First-principles data

CF3CHO adsorbed on Ir(111) with an N precoverage of 3.9 nm⁻² (A = 1.03 nm²) was studied in rev-vdW-DF2, where its d(O_ads–Ir_surf), shortest equals 2.01 Å, its d(C_ads–Ir_surf), shortest equals 2.14 Å, its intramolecular O–C bond length of the adsorbed species equals 1.38 Å, its intramolecular C–H bond length of the adsorbed species equals 1.11 Å, its C–C bond length in the adsorbate equals 1.53 Å and its maximum C-F bond length within the adsorbate equals 1.36 Å.